Simulation summary

RbLi2BiCl6 (R-3), Si substituting for Bi, 1 in 4; DFT-PBEsol; substitution energy 1.17 eV